Calculated properties

ordered Sn0.25Ge0.75O (space group P1), +0.75% biaxial strain parallel to (001)
functional: r2SCAN+rVV10
mean atomic volume: 16.6 A^3/atom